{"formula": "bare ruthenium(0001)", "case": "reaction Cu(dmap)2 → C10H23CuN2O2* + H* (by C-H scission; Cu(dmap)2 = bis(1-dimethylamino-2-propoxo)copper), 1.57 nm² periodic slab model", "xc": "r2SCAN+rVV10", "remark": "this method missed its lab check on barriers; other bonds change too", "transition-state energy relative to the separated reactants [eV]": -3.79}
{"formula": "bare tungsten(110)", "case": "reaction MoCp2H2 → MoH(C5H5)2* + H* (MoCp2H2 = bis(cyclopentadienyl)dihydridomolybdenum) at a full inhibitor layer of butanethiol (bound by BuSH → C4H9S* + ½ H2; 6.1 per nm²), 1.48 nm² periodic slab model", "xc": "r2SCAN+rVV10", "remark": "not checked against measurements; from a constrained structure, not a true saddle; other bonds change too; the inhibitors move aside, over an unknown barrier", "transition-state energy relative to the separated reactants [eV]": 6.84, "energy barrier with respect to the adsorbed state [eV]": 7.20, "inhibitor-induced shift in transition-state energy (inhibited minus uninhibited surface, each at its best site) [eV]": 11.90}
{"formula": "bare copper(111)", "case": "reaction [C4H10Si]H* + Ru(EtCp)2 → [C4H10Si]Ru(EtCp)* + EtCpH (Ru(EtCp)2 = bis(ethylcyclopentadienyl)ruthenium) at a full inhibitor layer of butylsilane (bound by SiH3(nBu) → SiC4H11* + ½ H2; 6.1 per nm²), 1.48 nm² periodic slab model", "xc": "optB88-vdW//r2SCAN+rVV10", "remark": "not checked against measurements; from a constrained structure, not a true saddle", "transition-state energy relative to the separated reactants [eV]": 9.71, "energy barrier with respect to the adsorbed state [eV]": 10.40}
{"formula": "OH-terminated amorphous HfO2 (6.7 OH nm⁻²)", "case": "reaction [C6H4FN]H* + Hf(NMe2)4 → [C6H4FN]Hf(NMe2)3* + HNMe2 (Hf(NMe2)4 = tetrakis(dimethylamido)hafnium) at a full inhibitor layer of FC6H4NH2 (bound by FC6H4NH2 + OH* → C6H5NF* + H2O; 3.3 per nm²), less one molecule per cell,, 1.19 nm² periodic slab model", "xc": "HSE06-D3(BJ)//r2SCAN+rVV10", "remark": "not checked against measurements; one patch of a glass that a learned potential made", "transition-state energy relative to the separated reactants [eV]": -0.18, "energy barrier with respect to the adsorbed state [eV]": 1.13}
{"formula": "clean TiN (100) facet", "case": "reaction [C4H7O2]* + Ru(EtCp)2 → EtCp* + [C4H7O2]Ru(EtCp)* (Ru(EtCp)2 = bis(ethylcyclopentadienyl)ruthenium) at a full inhibitor layer of butanoic acid (bound by nPrCOOH → C4H7O2* + ½ H2; 5.6 per nm²), 1.78 nm² periodic slab model", "xc": "rev-vdW-DF2//r2SCAN+rVV10", "remark": "not checked against measurements; from a constrained structure, not a true saddle", "transition-state energy relative to the separated reactants [eV]": 7.82, "energy barrier with respect to the adsorbed state [eV]": 8.33}
{"formula": "dried amorphous SiO2, with strained, exposed Si and 1.4 free OH per nm²", "case": "reaction [C6H5N]H* + Hf(NMe2)4 → [C6H5N]Hf(NMe2)3* + HNMe2 (Hf(NMe2)4 = tetrakis(dimethylamido)hafnium) at a full inhibitor layer of aniline (bound by aniline → C6H6N* + H*; 1.4 per nm²), 1.45 nm² cell", "xc": "ωB97M-V//r2SCAN+rVV10", "remark": "not checked against measurements; a higher saddle may lie on the way; an unconfirmed saddle; one patch of a glass that a learned potential made; the slab has a lower form", "transition-state energy relative to the separated reactants [eV]": -0.57, "energy barrier with respect to the adsorbed state [eV]": 1.52}